Computed values

- SrAl2 (P6/mmm), (11-20) surface, 13.9 Å film: r²SCAN WF 3.81 eV
- Rb2AgCoCl6 (Fm-3m), O substituting for Cl, 1 in 24: r2SCAN+rVV10 (remark: doubtful: the run may have ended in a false, metastable or unconverged electronic or spin state) ΔE_sub 1.00 eV
- orthorhombic Au3InBiSb (No. 38): GAM (remark: doubtful: it includes the strain energy of another functional's geometry) heat of formation 0.09 eV/atom
- tetragonal Sn3Sb2As (No. 139): SCAN+rVV10 (remark: doubtful: it includes the strain energy of another functional's geometry) heat of formation 0.02 eV/atom
- CaMgSn6 (P4/mmm), Hf substituting for Ca, 1 in 4: r²SCAN density of electronic states g(E) within roughly 0.4 eV on either side of the Fermi level 0.426 states/eV per atom
- rhombohedral LiLa2FeO6 (No. 148), Si atom occupying a Fe lattice site, 1 in every 4 substituted: GGA-PBEsol (remark: not the ground state) total spin magnetic moment of the cell 10 Bohr magnetons, maximum site-projected spin moment 2.213 Bohr magnetons
- Ti3Ta (Imm2), (100) surface, 7.0 Å film: rev-vdW-DF2 (remark: doubtful: it includes the strain energy of another functional's geometry) specific surface energy 2.27 J/m²
- cubic Zr6InAl (No. 200), Mo atom occupying a Zr lattice site, 1 in every 24 substituted: HSE density of electronic states g(E) within roughly 0.4 eV on either side of the Fermi level 0.866 states/eV per atom